First-principles data

| formula | theory | reaction enthalpy at 298 K [eV] |
|---|---|---|
| deposition reaction Ni(PF3)4 + 2 SiCl4 + 4 H2 → NiSi2 + 4 PF3 + 8 HCl (solid NiSi2, all other species gaseous) | CCSD(T) with measured sublimation enthalpies and rev-vdW-DF2's formation energy of the solid | 6.53 |